DFT results

At the GGA-PBEsol level, trigonal B3GaP4 (space group P3m1, No. 156) shows a formation energy of -0.23 eV per atom.
At the revTPSS level, monoclinic TiNb2N3 (space group Cm, No. 8) (remark: doubtful: it includes the strain energy of another functional's geometry) shows a formation energy of -1.32 eV per atom.
At the HSE level, triclinic ordered AgIn0.5Ga0.5S0.5Se1.5 (space group P1, No. 1) shows a formation energy of -0.57 eV per atom.
At the RPA@r²SCAN level, tetragonal POBr (space group P4/nmm, No. 129) shows a formation energy of -0.43 eV per atom.
According to HSE, tetragonal ordered Ta1.5Nb0.5Mo (space group P4/mmm, No. 123) has a formation energy of -0.14 eV per atom.
According to HSE, hexagonal Ti4SiC2Sb (space group P-6m2, No. 187) (remark: doubtful: it includes the strain energy of another functional's geometry) has a formation energy of -0.83 eV per atom.
At the PET-OMAD-S (machine-learned potential) level, Ti3Nb3C4Si2 (space group P3m1) shows a formation energy of -0.80 eV per atom.
According to MACE-MPA-0 (machine-learned potential), trigonal ZrNbAlC (space group P-3m1, No. 164) has a formation energy of -0.61 eV per atom.
As measured, GaS (hexagonal, P63/mmc) has a formation enthalpy of -209.2 kJ/mol, or -1.084 eV/atom (298 K). According to r²SCAN+D3(BJ), hexagonal GaS (space group P63/mmc, No. 194) (started as NiAs type) has a formation energy of -0.45 eV per atom.
At the SCAN level, ScAg2In (space group Fm-3m) shows a formation energy of -0.39 eV per atom.
At the PET-OMat-S (machine-learned potential) level, tetragonal KNaCdTe2 (space group I-4m2, No. 119) shows a formation energy of -0.79 eV per atom.
According to GGA-PBEsol, NaSr2InI2Br4 (space group P1) has a formation energy of -1.71 eV per atom.
At the r²SCAN level, rhombohedral RbYIn2Cl6 (space group R3, No. 146) shows a formation energy of -1.90 eV per atom.
At the PET-OMAD-S (machine-learned potential) level, orthorhombic SiSe (space group Cmc21, No. 36) (remark: doubtful: it includes the strain energy of another functional's geometry) shows a formation energy of -0.29 eV per atom.
At the HSE level, tetragonal Mn3AsTe4 (space group I-42m, No. 121) (remark: not the ground state; doubtful: it includes the strain energy of another functional's geometry) shows a formation energy of -0.31 eV per atom.
According to PET-OMAD-S+D3(BJ) (machine-learned potential), trigonal ordered Cd0.25Hg0.25Zn0.5S (space group P3m1, No. 156) has a formation energy of -0.63 eV per atom.
At the LDA level, Ag2Au2SnPbO4 (space group C2) (remark: doubtful: it includes the strain energy of another functional's geometry) shows a formation energy of -0.65 eV per atom.
According to r²SCAN, Cs2PoBr6 (space group Fm-3m) has a formation energy of -1.45 eV per atom.
According to MACE-MPA-0 (machine-learned potential), rhombohedral SrPdNiZn (space group R3m, No. 160) has a formation energy of -0.33 eV per atom.
According to MACE-MPA-0 (machine-learned potential), Li4Sr3SnSiN6 (space group Cm) has a formation energy of -0.70 eV per atom.
According to GGA-PBEsol, trigonal DyV2O6 (space group P-31m, No. 162) has a formation energy of -2.73 eV per atom.
According to RPA@PBEsol, Mo2AlNi (space group Cmmm) (remark: doubtful: it includes the strain energy of another functional's geometry) has a formation energy of -0.04 eV per atom.
According to r²SCAN, rhombohedral MgAgI3 (space group R-3, No. 148) has a formation energy of -0.98 eV per atom.
According to MS-B86bl, orthorhombic TaMoPt2 (space group Cmmm, No. 65) has a formation energy of -0.55 eV per atom.
According to PET-OMat-S (machine-learned potential), trigonal Y2HfN3 (space group P-3m1, No. 164) has a formation energy of -1.84 eV per atom.
According to GGA-PBEsol, trigonal EuMn2P2 (space group P-3m1, No. 164) has a formation energy of -0.82 eV per atom.
At the MS2 level, cubic Ca2C (space group Fm-3m, No. 225) shows a formation energy of 0.35 eV per atom.
According to GGA-PBEsol, orthorhombic Pb2Ge3 (space group Imma, No. 74) has a formation energy of 0.25 eV per atom.
According to r²SCAN, tetragonal ordered TiPdAuIn0.5Al0.5 (space group P-4m2, No. 115) has a formation energy of -0.57 eV per atom.
According to r²SCAN, monoclinic CaSnI4 (space group C2/m, No. 12) (remark: doubtful: it includes the strain energy of another functional's geometry) has a formation energy of -1.35 eV per atom.
At the rVV10 level, As4Te4SeS (space group P2/m) shows a formation energy of -0.06 eV per atom.
According to MS-PBEl, cubic NbPtGa (space group F-43m, No. 216) has a formation energy of -0.71 eV per atom.